Simulation summary

## interstitial H in the subsurface of Si-terminated Mo3Si(110), most favorable subsurface site in the 2.15–4.3 Å depth range for the most weakly adsorbed atom at a coverage of 10.3 H atoms per nm² (7 per supercell), the rest left on the surface
rev-vdW-DF2 results
remark: this method missed its lab check on pure metals
relative energy vs. surface H: 1.07 eV